First-principles data

Crystal & Functional & Nearest-neighbor Mo-Mo distance (shortest) [Å] \\
\hline
Σ65 (970)[001] symmetric tilt grain boundary in bcc Mo & r²SCAN & 2.44 \\